First-principles data

## Co9S8 (space group Fm-3m), +1.5% biaxial strain in the (110) plane
DFT-r2SCAN results
density of states N(E) averaged over approximately EF ± 0.4 eV: 0.436 states/eV per atom
strain energy Es: 4.485 meV per atom
mean in-plane stress σ∥ (positive = tensile): 3.654 GPa

## NbSiC2 (space group P3m1), at a pressure of 8 GPa
LAK results
remark: doubtful: the average over energy may be far from the value at the Fermi level itself, and can even change the other way
density of states N(E) averaged over approximately EF ± 0.4 eV: 0.229 states/eV per atom

## RuPtIr4Si6 (space group I-42m)
DFT-PBE results
density of states N(E) averaged over approximately EF ± 0.4 eV: 0.528 states/eV per atom

## NaO (space group P4/mmm)
DFT-r2SCAN results
density of states N(E) averaged over approximately EF ± 0.4 eV: 0.448 states/eV per atom
relative total energy (P-62m phase taken as zero): 448.8 meV per atom

## Mg6CoNi2 (space group P2), +2% biaxial strain in the (001) plane
DFT-PBEsol results
density of states N(E) averaged over approximately EF ± 0.4 eV: 0.671 states/eV per atom
spin polarization near EF: -25.16 %
highest spin magnetic moment among all atomic sites: 0.975 Bohr magnetons
strain energy Es: 4.651 meV per atom
mean in-plane stress σ∥ (positive = tensile): 2.163 GPa

## V2Al5 (space group P4/mbm), +1% isotropic strain within the (001) plane
LAK results
density of states N(E) averaged over approximately EF ± 0.4 eV: 0.522 states/eV per atom

## ZrMoPt4Si6 (space group Pm), -0.75% uniaxial strain along [001]
WC results
density of states N(E) averaged over approximately EF ± 0.4 eV: 0.282 states/eV per atom

## FeCuMn4O8 (space group F-43m)
DFT-PBE results
remark: not the ground state
density of states N(E) averaged over approximately EF ± 0.4 eV: 0.572 states/eV per atom
spin polarization near EF: -91.44 %
highest spin magnetic moment among all atomic sites: 3.441 Bohr magnetons

## Li3Ni3AgO8 (space group R-3m)
DFT-PBE results
density of states N(E) averaged over approximately EF ± 0.4 eV: 0.496 states/eV per atom
spin polarization near EF: 49.21 %
highest spin magnetic moment among all atomic sites: 0.606 Bohr magnetons

## ordered Si0.5Ge0.25Sn0.25 (space group Cm), +5.4% shear deformation between [010] and [100]
rSCAN results
density of states N(E) averaged over approximately EF ± 0.4 eV: 0.098 states/eV per atom

## CoAl (space group R-3m), spins alternating (11-20) planes
DFT (LDA) results
density of states N(E) averaged over approximately EF ± 0.4 eV: 1.087 states/eV per atom
highest spin magnetic moment among all atomic sites: 0.000 Bohr magnetons

## Li9Sn4 (space group P6_3/mmc), +0.8% isotropic strain within the (0001) plane
DFT-PBE results
density of states N(E) averaged over approximately EF ± 0.4 eV: 0.237 states/eV per atom
strain energy Es: 0.447 meV per atom
mean in-plane stress σ∥ (positive = tensile): 0.649 GPa